DFT results

r2SCAN+rVV10 predicts that a P-for-Cd substitution in wurtzite CdS has a nearest-neighbour P–S distance, charge state +3 of 2.08 Å and an off-centre displacement of the P atom at charge +3 of 0.01 Å.